1. InGaZnO4 in the amorphous state, reaction In-O + H2O → In-OH + H-O of one molecule with one In-O bond, at one 2.12 Å bond picked for a low transition state, with the attacked In bonded to 6 O, and the leaving O to 1 Zn and 2 In at angles of 116° and 138° to the bond, before the molecule comes: r2SCAN+rVV10 (remark: a learned potential made the glass) net atomic charge on the attacked In (Bader) 1.94 e, QTAIM charge of the leaving O atom -1.27 e
2. In2O3 in the amorphous state, reaction In-O + HF → In-F + H-O of one molecule with one In-O bond, before the molecule approaches the In of one InO6 unit, at a typical 2.14 Å bond whose leaving O is shared by 3 In at 100° and 118° to it: r2SCAN+rVV10 (remark: a learned potential made the glass) net atomic charge on the attacked In (Bader) 1.94 e, QTAIM charge of the leaving O atom -1.28 e